Compound, Space group, Method, Result
PdSc6Se3S2, C2/m, DFT-r2SCAN, unscreened Drude plasma energy 2.58 eV; smallest principal Drude plasma energy ħω_p 1.99 eV; lowest plasmon energy ħω_pl 17.88 eV; plasmonic FOM (−Re ε/Im ε) at 633 nm 0.52; αs (opaque sample) 48 %; luminous transmittance of a 10 nm thick film 57 %
CaCu4P3, P4/mmm, DFT-r2SCAN, unscreened Drude plasma energy 4.20 eV; smallest principal Drude plasma energy ħω_p 4.11 eV; lowest plasmon energy ħω_pl 17.92 eV; αs (opaque sample) 56 %; luminous transmittance of a 10 nm thick film 43 %; energy width ΔE of the hyperbolic window 0.00 eV
Ca-Cu-Ga compound Ca2Cu3Ga2, C2/m, DFT-r2SCAN, unscreened Drude plasma energy 4.15 eV; smallest principal Drude plasma energy ħω_p 2.59 eV; lowest plasmon energy ħω_pl 12.15 eV; plasmonic FOM (−Re ε/Im ε) at 633 nm 0.62; αs (opaque sample) 36 %; luminous transmittance of a 10 nm thick film 36 %
Pd-Au-Al compound Pd6AuAl2, C2/m, DFT-r2SCAN, unscreened Drude plasma energy 5.28 eV; smallest principal Drude plasma energy ħω_p 4.38 eV; plasmonic FOM (−Re ε/Im ε) at 633 nm 0.37; αs (opaque sample) 35 %; luminous transmittance of a 10 nm thick film 25 %; energy width ΔE of the hyperbolic window 0.00 eV
Nb2W6Mo3, C2/m, DFT-r2SCAN, unscreened Drude plasma energy 6.52 eV; smallest principal Drude plasma energy ħω_p 5.93 eV; lowest plasmon energy ħω_pl 15.35 eV; plasmonic FOM (−Re ε/Im ε) at 633 nm 0.09; αs (opaque sample) 35 %; luminous transmittance of a 10 nm thick film 17 %
Mg2MnNi2, Immm, DFT-r2SCAN, unscreened Drude plasma energy 5.05 eV; smallest principal Drude plasma energy ħω_p 4.77 eV; lowest plasmon energy ħω_pl 12.23 eV; plasmonic FOM (−Re ε/Im ε) at 633 nm 0.42; αs (opaque sample) 37 %; luminous transmittance of a 10 nm thick film 28 %
magnesium copper antimonide MgCu4Sb2, P42/mnm, DFT-r2SCAN, unscreened Drude plasma energy 3.72 eV; smallest principal Drude plasma energy ħω_p 3.07 eV; lowest plasmon energy ħω_pl 15.09 eV; αs (opaque sample) 43 %; luminous transmittance of a 10 nm thick film 18 %; energy width ΔE of the hyperbolic window 0.00 eV
dysprosium cadmium germanide Dy2CdGe2, P4/mbm, DFT-r2SCAN, unscreened Drude plasma energy 2.98 eV; smallest principal Drude plasma energy ħω_p 2.73 eV; lowest plasmon energy ħω_pl 14.84 eV; αs (opaque sample) 51 %; luminous transmittance of a 10 nm thick film 21 %; energy width ΔE of the hyperbolic window 0.00 eV
Ta-Mo-Rh compound Ta5Mo4Rh, P4/mmm, DFT-r2SCAN, unscreened Drude plasma energy 4.97 eV; smallest principal Drude plasma energy ħω_p 4.08 eV; lowest plasmon energy ħω_pl 15.15 eV; plasmonic FOM (−Re ε/Im ε) at 633 nm 0.20; αs (opaque sample) 35 %; luminous transmittance of a 10 nm thick film 20 %
niobium gallium carbide Nb4GaC2, R-3m, DFT-r2SCAN, unscreened Drude plasma energy 4.42 eV; lowest plasmon energy ħω_pl 18.87 eV; αs (opaque sample) 44 %; luminous transmittance of a 10 nm thick film 17 %; energy width ΔE of the hyperbolic window 0.00 eV; mean imaginary part of the interband dielectric function from 800 to 2500 nm 28
iridium platinum germanide IrPtGe4, I41/amd, DFT-r2SCAN, unscreened Drude plasma energy 5.20 eV; smallest principal Drude plasma energy ħω_p 5.09 eV; lowest plasmon energy ħω_pl 20.37 eV; plasmonic FOM (−Re ε/Im ε) at 633 nm 0.39; αs (opaque sample) 38 %; luminous transmittance of a 10 nm thick film 30 %
La2Rh4InGa3, P-4m2, DFT-r2SCAN, unscreened Drude plasma energy 3.77 eV; smallest principal Drude plasma energy ħω_p 2.89 eV; lowest plasmon energy ħω_pl 13.01 eV; plasmonic FOM (−Re ε/Im ε) at 633 nm 0.04; αs (opaque sample) 39 %; luminous transmittance of a 10 nm thick film 24 %
CrFe2Pt, I4/mmm, DFT-r2SCAN, unscreened Drude plasma energy 5.26 eV; smallest principal Drude plasma energy ħω_p 5.11 eV; lowest plasmon energy ħω_pl 11.27 eV; αs (opaque sample) 42 %; luminous transmittance of a 10 nm thick film 16 %; energy width ΔE of the hyperbolic window 0.00 eV
Sr-Ca-Al-Sn compound SrCa4Al5Sn, P-6m2, DFT-r2SCAN, unscreened Drude plasma energy 2.53 eV; smallest principal Drude plasma energy ħω_p 2.48 eV; lowest plasmon energy ħω_pl 12.08 eV; αs (opaque sample) 44 %; luminous transmittance of a 10 nm thick film 21 %; energy width ΔE of the hyperbolic window 0.00 eV
Ag-Au-Zn compound Ag2Au3Zn6, Cmmm, DFT-r2SCAN, unscreened Drude plasma energy 6.90 eV; smallest principal Drude plasma energy ħω_p 6.48 eV; lowest plasmon energy ħω_pl 10.10 eV; plasmonic FOM (−Re ε/Im ε) at 633 nm 0.92; αs (opaque sample) 23 %; luminous transmittance of a 10 nm thick film 22 %
Au3Sn2Ge2, C2/m, DFT-r2SCAN, unscreened Drude plasma energy 5.71 eV; smallest principal Drude plasma energy ħω_p 5.02 eV; lowest plasmon energy ħω_pl 11.98 eV; plasmonic FOM (−Re ε/Im ε) at 633 nm 0.88; αs (opaque sample) 25 %; luminous transmittance of a 10 nm thick film 16 %
lanthanum iridium germanide LaIrGe, P63/mmc, DFT-r2SCAN, unscreened Drude plasma energy 4.06 eV; smallest principal Drude plasma energy ħω_p 3.38 eV; lowest plasmon energy ħω_pl 13.97 eV; plasmonic FOM (−Re ε/Im ε) at 633 nm 0.04; αs (opaque sample) 43 %; luminous transmittance of a 10 nm thick film 33 %
lanthanum rhodium silver arsenide La2Rh3AgAs4, P-4m2, DFT-r2SCAN, unscreened Drude plasma energy 3.61 eV; smallest principal Drude plasma energy ħω_p 2.49 eV; lowest plasmon energy ħω_pl 16.12 eV; αs (opaque sample) 48 %; luminous transmittance of a 10 nm thick film 38 %; energy width ΔE of the hyperbolic window 0.00 eV
Nb3In, P4/mmm, DFT-r2SCAN, unscreened Drude plasma energy 3.84 eV; smallest principal Drude plasma energy ħω_p 3.06 eV; lowest plasmon energy ħω_pl 18.98 eV; αs (opaque sample) 41 %; luminous transmittance of a 10 nm thick film 15 %; energy width ΔE of the hyperbolic window 0.00 eV
vanadium molybdenum aluminum carbide V4Mo2Al3C3, C2/c, DFT-r2SCAN, unscreened Drude plasma energy 3.80 eV; smallest principal Drude plasma energy ħω_p 2.46 eV; lowest plasmon energy ħω_pl 19.80 eV; αs (opaque sample) 47 %; luminous transmittance of a 10 nm thick film 29 %; energy width ΔE of the hyperbolic window 0.00 eV
lutetium nickel germanide Lu3Ni2Ge3, Cmcm, DFT-r2SCAN, unscreened Drude plasma energy 2.76 eV; smallest principal Drude plasma energy ħω_p 2.18 eV; lowest plasmon energy ħω_pl 16.31 eV; αs (opaque sample) 49 %; luminous transmittance of a 10 nm thick film 29 %; energy width ΔE of the hyperbolic window 0.00 eV
gamma-Ni2Zn11, -, DFT-r2SCAN, unscreened Drude plasma energy 4.62 eV; lowest plasmon energy ħω_pl 13.05 eV; plasmonic FOM (−Re ε/Im ε) at 633 nm 0.20; αs (opaque sample) 35 %; luminous transmittance of a 10 nm thick film 12 %; mean imaginary part of the interband dielectric function from 800 to 2500 nm 40
nickel tin phosphide Ni5SnP, P4/mmm, DFT-r2SCAN, unscreened Drude plasma energy 3.99 eV; smallest principal Drude plasma energy ħω_p 3.83 eV; lowest plasmon energy ħω_pl 18.64 eV; plasmonic FOM (−Re ε/Im ε) at 633 nm 0.37; αs (opaque sample) 39 %; luminous transmittance of a 10 nm thick film 29 %
BaGd2Mn2O7, P42/mnm, r2SCAN+U, unscreened Drude plasma energy 2.15 eV; smallest principal Drude plasma energy ħω_p 0.01 eV; lowest plasmon energy ħω_pl 12.96 eV; αs (opaque sample) 76 %; luminous transmittance of a 10 nm thick film 83 %; energy width ΔE of the hyperbolic window 0.47 eV
Hf2Pt9Ga, P4/mmm, DFT-r2SCAN, unscreened Drude plasma energy 2.82 eV; smallest principal Drude plasma energy ħω_p 2.60 eV; lowest plasmon energy ħω_pl 13.43 eV; αs (opaque sample) 44 %; luminous transmittance of a 10 nm thick film 13 %; energy width ΔE of the hyperbolic window 0.00 eV
Sc5SiS4, I4/m, DFT-r2SCAN, unscreened Drude plasma energy 4.79 eV; smallest principal Drude plasma energy ħω_p 4.54 eV; lowest plasmon energy ħω_pl 18.88 eV; αs (opaque sample) 50 %; luminous transmittance of a 10 nm thick film 48 %; energy width ΔE of the hyperbolic window 0.00 eV
Mg-Pd-Ga compound MgPd5Ga, P4/mmm, DFT-r2SCAN, unscreened Drude plasma energy 5.06 eV; smallest principal Drude plasma energy ħω_p 4.80 eV; plasmonic FOM (−Re ε/Im ε) at 633 nm 0.25; αs (opaque sample) 39 %; luminous transmittance of a 10 nm thick film 26 %; energy width ΔE of the hyperbolic window 0.00 eV
Ba4PtZn3, Pmm2, DFT-r2SCAN, unscreened Drude plasma energy 2.71 eV; smallest principal Drude plasma energy ħω_p 1.50 eV; lowest plasmon energy ħω_pl 6.98 eV; plasmonic FOM (−Re ε/Im ε) at 633 nm 0.59; αs (opaque sample) 43 %; luminous transmittance of a 10 nm thick film 45 %
HoPtIn, P-62m, DFT-r2SCAN, unscreened Drude plasma energy 3.98 eV; smallest principal Drude plasma energy ħω_p 3.19 eV; lowest plasmon energy ħω_pl 14.25 eV; αs (opaque sample) 46 %; luminous transmittance of a 10 nm thick film 25 %; energy width ΔE of the hyperbolic window 0.00 eV
La-Pd-Cu compound La3Pd4Cu4, Immm, DFT-r2SCAN, unscreened Drude plasma energy 3.33 eV; smallest principal Drude plasma energy ħω_p 2.66 eV; lowest plasmon energy ħω_pl 9.66 eV; plasmonic FOM (−Re ε/Im ε) at 633 nm 0.03; αs (opaque sample) 44 %; luminous transmittance of a 10 nm thick film 29 %
Y3TeSe2, P-3m1, r2SCAN+rVV10, unscreened Drude plasma energy 4.53 eV; smallest principal Drude plasma energy ħω_p 4.33 eV; lowest plasmon energy ħω_pl 2.58 eV; extent of the optically clear region above the plasmon energy 0.00 eV; plasmonic FOM (−Re ε/Im ε) at 633 nm 1.4; αs (opaque sample) 36 %
scandium hafnium rhodium silicide ScHfRh4Si2, Amm2, DFT-r2SCAN, unscreened Drude plasma energy 3.38 eV; smallest principal Drude plasma energy ħω_p 2.62 eV; lowest plasmon energy ħω_pl 19.44 eV; αs (opaque sample) 52 %; luminous transmittance of a 10 nm thick film 24 %; energy width ΔE of the hyperbolic window 0.14 eV